Simulation summary

Compound; Case; Functional; Remark; Result
reaction Mo(CH2CHCH2)Cp(CO)2* + H* → MoCp(CO)2* + CH3CHCH2* on Mo(321) precovered with 10.8 H per nm²; 1.67 nm² cell; harmonic transition-state theory on RPBE//rev-vdW-DF2; "an adsorbate's ring lies on the surface, and has nearly left its metal; the barrier may be too low, as DFT didn't follow the whole path; may be too fast, as any rise to the separated fragments isn't counted"; "log10 k_fwd (s⁻¹ per site, unit coverages) at 200 °C 13.0; log10 k_fwd (s⁻¹ per site, unit coverages) at 300 °C 13.1; log10 k_fwd (s⁻¹ per site, unit coverages) at 400 °C 13.1"
Ga-Zn-O in the amorphous phase (Ga:Zn at. ratio 1:1); "O atom (neighbours Ga at 1.88 Å (which has 4 O), Zn at 2.01 Å (4 O), Zn at 2.04 Å (4 O), Zn at 2.07 Å (4 O); 3.14 Å from the defect) at an O vacancy (charge +2; the missing O was bonded to 2 Ga and 1 Zn; nearest metals Ga at 3.0 Å, Zn at 3.0 Å, Ga at 3.0 Å, Ga at 3.0 Å and Ga at 3.7 Å)"; HSE06 on r2SCAN geometries; "such values missed their lab check; a learned potential made the glass; includes a lasting rearrangement of the glass"; "¹⁷O QCC (C_Q) 2.94 MHz; asymmetry η_Q of the quadrupole coupling tensor 0.85"